First-principles data

Task: estimate the DFT-PBEsol result for Pb3LaSe4 (space group Cmmm).
Answer: volume 28.8 Å³/atom